DFT results

Task: estimate the DFT-PBEsol result for the (110) facet of blue gold (In$_2$Au) (9.2 Å thick).
Answer: workfunction 4.4 eV